DFT results

| Compound | Space group | Theory | Result | expt. |
|---|---|---|---|---|
| orthorhombic SmI3 | Cmcm | r2SCAN+rVV10 | density 5.94 g cm⁻³; E_hull (compound itself excluded from the hull) -171 meV/atom | SmI3 (phase not stated): density 5.97 g/cm³ (metastable phase, recovered after compression) |
| K2As3 | Fddd | r²SCAN | density 3.15 g cm⁻³; E_hull (compound itself excluded from the hull) -15 meV/atom; energy of cohesion 2.60 eV/atom | - |
| rhombohedral Ti2Ta2Mo3Si2N10 | R3m | r²SCAN | density 7.95 g cm⁻³; E_hull (compound itself excluded from the hull) 102 meV/atom; energy of cohesion 6.35 eV/atom; D(E_F) 0.18 per eV per atom | - |
| wurtzite-stannite Cu2CdGeS4 | - | r²SCAN | density 4.62 g cm⁻³; E_hull (compound itself excluded from the hull) -4 meV/atom; energy of cohesion 3.59 eV/atom | density 4.6 g/cm³ (orthorhombic, from X-ray cell) |
| Pt3Si | Pm-3m | r²SCAN | density 15.79 g cm⁻³; E_hull (compound itself excluded from the hull) 126 meV/atom; energy of cohesion 5.89 eV/atom; D(E_F) 0.37 per eV per atom | Pt3Si (phase not stated): density 17.549 g/cm³ (X-ray) |
| cubic CaMgPt6 | Fm-3m | r²SCAN | density 16.03 g cm⁻³; E_hull (compound itself excluded from the hull) 116 meV/atom; energy of cohesion 5.34 eV/atom; D(E_F) 0.98 per eV per atom | - |
| tetragonal Mg8Hg23BeS32 | P-42m | HSEsol | density 6.34 g cm⁻³; E_hull (compound itself excluded from the hull) 27 meV/atom | - |
| rhombohedral Sc10V10C19 | R-3m | r²SCAN | density 4.64 g cm⁻³; energy of cohesion 6.52 eV/atom; D(E_F) 0.352 per eV per atom | - |
| monoclinic InSiO3 | C2/c | r²SCAN | density 4.98 g cm⁻³; E_hull (compound itself excluded from the hull) 130 meV/atom; energy of cohesion 5.43 eV/atom | - |
| Lu3YS6 | Fdd2 | r²SCAN | density 5.47 g cm⁻³; E_hull (compound itself excluded from the hull) 10 meV/atom; energy of cohesion 5.82 eV/atom | - |
| monoclinic Zn7OsW8O32 | P2 | r2SCAN+U | density 8.29 g cm⁻³; E_hull (compound itself excluded from the hull) 43 meV/atom | - |
| orthorhombic MnPt | Pnma | r²SCAN | density 14.01 g cm⁻³; E_hull (compound itself excluded from the hull) 122 meV/atom; energy of cohesion 5.09 eV/atom; D(E_F) 0.37 per eV per atom | - |